Q: What does LDA+U give for the Zn_{Cu} defect in CsCuO2 (space group Cmcm) (x_Zn = 25%)?
A: The computed energy gap between occupied and unoccupied states is 0.344 eV.

Task: estimate the PBE result for a 2D sheet of titanium disulfide (TiS2) (space group P-3m1) (3-layer stack).
Answer: vacuum work function 5.87 eV

Q: What does optB86b-vdW give for the (110) surface of LiAsSe2 (space group C2/m) (10.9 Å film)?
A: The CBM depth below vacuum is 4.69 eV.

Task: estimate the PBEsol result for a (110) slab of diamond cubic tin (slab thickness 4.6 Å, H-passivated).
Answer: CBM depth below vacuum 3.53 eV

Q: What does PBE give for the neutral V_{P} defect in ordered Al0.25Ga0.75P (space group P-43m) (32-atom host supercell)?
A: The computed max. energy gap near EF is 0.959 eV and the computed energy gap between occupied and unoccupied states is 0.000 eV.

Q: What does PBE give for the (11-20) surface of Fe2AsI (space group P-6m2) (7.5 Å film)?
A: The vacuum work function is 4.18 eV.

Q: What does PBE give for the (100) surface of NiZrP2 (space group P4/nmm) (7.2 Å film)?
A: The nearest-neighbor distance averaged over all atoms is 2.392 angstrom, the slab thickness d between the centres of the outermost atoms is 5.707 angstrom and the closest atom–atom distance is 2.152 angstrom.

Task: estimate the r2SCAN result for a (100) slab of ordered In0.6Al0.4As0.4Sb0.6 (space group Imm2) (d_slab = 8.9 Å).
Answer: CBM depth below vacuum 3.96 eV

Q: What does PBE give for the neutral V_{N} defect (next to 2 Nb and 4 Ta) in ordered Ta0.5Nb0.5N (space group Pmm2) (32-atom host supercell) (remark: doubtful)?
A: The average DOS within approximately ±0.4 eV of the Fermi level is 0.202 states/eV per atom.

Task: estimate the PBEsol result for a (110) thin film of Zr2PdZn (thickness ≈ 10 Å, Co substituted for the outermost Pd).
Answer: nearest-neighbor distance averaged over all atoms 2.705 angstrom, thickness excluding van der Waals radii 7.370 angstrom and substituent–host nearest-neighbor distance in the film 2.476 angstrom

Task: estimate the PET-OMAD-S (machine-learned potential) result for ordered Sn0.25Ge0.75S1.5Se0.5 (space group R-3m).
Answer: shear modulus (VRH average) 31.48 GPa, E_Hill 77.63 GPa, C11 97.73 GPa, C12 26.76 GPa, C13 21.64 GPa and C33 100.8 GPa

Task: estimate the BLYP+D3 result for a (100) slab of ordered Ga0.2Al0.8P (space group I-4m2) (d_slab = 5.8 Å) (remark: doubtful: it includes the strain energy of another functional's geometry).
Answer: specific surface energy 1.14 J/m^2

Q: What does PBEsol give for Hf3SiO8 (space group Immm)?
A: The volume is 11.3 Å³/atom.

Q: What does r2SCAN give for K2NO8I (space group I-4m2) (remark: doubtful: the average over energy may be far from the value at the Fermi level itself, and can even change the other way)?
A: The average DOS within approximately ±0.4 eV of the Fermi level is 0.635 states/eV per atom.

Q: What does LDA give for a (10-10) slab of HfZr2N3 (space group P-3m1) (d_slab = 5.5 Å)?
A: The vacuum work function is 3.58 eV.

Task: estimate the PBE+D3(BJ) result for a 2D sheet of ordered BiSbS0.5Te2.5 (space group Pm) (1 monolayer) (remark: doubtful).
Answer: ionization energy 5.33 eV